Crystal & Space group & System & Functional & Remark & Result \\
\hline
tetragonal O3SrTi & I4/mcm & missing Sr atom, net spin 1 μB at charge -1 and 0 μB at charge -2 & HSE06 & one charge is never the lowest (negative U); depends on the cell's size; may include a distortion of the host itself & mass-weighted displacement ΔQ between the charge states (-1/-2) 5.20 amu^½ Å; largest displacement of an atom between the charge states (-1/-2) 0.26 Å \\
alpha-CaF2 & - & missing Ca atom, net spin 1 μB at charge -1 and 0 μB at charge -2 & HISS & - & mass-weighted displacement ΔQ between the charge states (-1/-2) 5.26 amu^½ Å; largest displacement of an atom between the charge states (-1/-2) 0.94 Å \\
alpha-Al2O3 & R-3c & Ge on Al's site next to a vacancy of O, net spin 1 μB at charge +2 and 0 μB at charge +1 & DD-r²SCAN & one charge is never the lowest (negative U) & mass-weighted displacement ΔQ between the charge states (+2/+1) 3.93 amu^½ Å; largest displacement of an atom between the charge states (+2/+1) 0.43 Å \\
α-quartz SiO2 & P3221 & C on O's site next to interstitial K, net spin 1 μB at charge +2 and 2 μB at charge +1, in a metastable form at charge +1 & HSE06 & it has rearranged away from the named sites & mass-weighted displacement ΔQ between the charge states (+2/+1) 8.46 amu^½ Å; largest displacement of an atom between the charge states (+2/+1) 0.77 Å \\
O-vacancy defect close to the Al2O3 (amorphous)/ZnO(11-20) heterointerface & - & 1.7 Å into the amorphous Al2O3 from interface 1, at a site bonded to 3 Al & HSE06 & one site in one model; one charge is only metastable; a nearby site is lower; a lower state of another sort isn't counted; a lower structure may be missing; this method missed its lab check; includes rebonding & mass-weighted displacement ΔQ between the charge states (+2/0) 14.5 amu^½ Å \\
beta-Ga2O3 & C2/m & Co on Ga's site, on the Ga site with 6 O neighbours at a mean 2.00 Å, net spin 1 μB at charge +1 and 0 μB at charge 0 & HSE06 & the spin is unsure & mass-weighted displacement ΔQ between the charge states (+1/0) 1.09 amu^½ Å; largest displacement of an atom between the charge states (+1/0) 0.06 Å \\
wurtzite AlN & - & Ir dopant on an Al site, net spin 1 μB at charge -3 and 0 μB at charge -4 & DD-r²SCAN & an unsure charge correction & mass-weighted displacement ΔQ between the charge states (-3/-4) 4.17 amu^½ Å; largest displacement of an atom between the charge states (-3/-4) 0.26 Å \\
monoclinic HfO2 & - & missing O atom complexed with a W dopant on a Hf site, on the O site with 4 Hf neighbours at a mean 2.20 Å, net spin 2 μB at charge +2 and 1 μB at charge +1, in a metastable form at charge +2 & r²SCAN & - & mass-weighted displacement ΔQ between the charge states (+2/+1) 3.43 amu^½ Å; largest displacement of an atom between the charge states (+2/+1) 0.15 Å \\
Si-I & - & Cr in an interstitial position complexed with substitutional Ga, net spin 4 μB at charge +1 and 5 μB at charge 0 & HISS & - & mass-weighted displacement ΔQ between the charge states (+1/0) 1.21 amu^½ Å; largest displacement of an atom between the charge states (+1/0) 0.08 Å \\
S on O's site near the interface of amorphous HfO2 on monolayer WS2 & - & 6.0 Å into the amorphous HfO2 from interface 1, at a site bonded to 3 Hf & HSE06+D3(BJ) & one site in one model; this method missed its lab check; includes rebonding & mass-weighted displacement ΔQ between the charge states (+2/0) 19.2 amu^½ Å \\
wurtzite ZnO & P63mc & Ga on Zn's site next to a vacancy of O, net spin 0 μB at charge +3 and 1 μB at charge +2, in a metastable form at charge +3 & DD-r²SCAN & one charge is never the lowest (negative U); the pair isn't bound at some charges & mass-weighted displacement ΔQ between the charge states (+3/+2) 5.75 amu^½ Å; largest displacement of an atom between the charge states (+3/+2) 0.55 Å \\
InGaZnO4 & P2/m & Sn on In's site next to W on In's site, with its cations ordered, on the In site with 6 O neighbours at a mean 2.19 Å and the In site with 6 O neighbours at a mean 2.19 Å, net spin 1 μB at charge +3 and 2 μB at charge +2, in a metastable form at charge +2 & HSE06 & the pair isn't bound at some charges & mass-weighted displacement ΔQ between the charge states (+3/+2) 1.97 amu^½ Å; largest displacement of an atom between the charge states (+3/+2) 0.14 Å \\